Calculated properties

1. an extra Rh atom in amorphous Si2N2O, mean over cells' lowest sites: HSE06 on r2SCAN geometries (remark: not checked against measurements; a learned potential made the glass; the guest binds to a flaw of the glass in some cells) (+2/+1) CTL above the VBM 0.71 eV, (+1/0) CTL above the VBM 1.42 eV, acceptor ionization energy (0/−1) 2.39 eV
2. α-cristobalite SiO2(101) with 4.9 single silanols per nm², band of the O-H stretch of OH bonded to Si (one mode per cell) at the reacting site before the step O-Hf(C5H5)(OH)2* + H2O → O-Hf(OH)3* + CpH (earlier: HfCp(NMe2)3 binds at O-H and loses NMe2 as HNMe2, then H2O replaces the grafted group's NMe2 with OH, releasing HNMe2 (twice)), 1.6 nm² cell: r2SCAN+rVV10 (remark: not checked against measurements) IIR per cell (E ⊥ surface) 5.0 km/mol
3. dissociation of adsorbed SiHBr3 into adsorbed SiHBr2 and Br on Si/Ti-terminated C54 TiSi2(131) (a < b < c setting): RPBE//rev-vdW-DF2 (remark: not checked against measurements) reaction energy with each species adsorbed separately -2.06 eV
4. Ru [P63/mmc], ordered alloy with Zn on 1 of 16 Ru sites, neutral Ru15Zn cell of symmetry P-6m2, in tension along [0001], other stresses relaxed: RPBE (remark: not checked against measurements; earlier instabilities weren't tested; the pure host has one before its peak) ideal tensile strength σ_ideal at the first Cauchy stress maximum 28.0 GPa, engineering strain corresponding to the ideal tensile strength 12.5 %, Δσ_ideal/σ_ideal(pure host) -29.6 %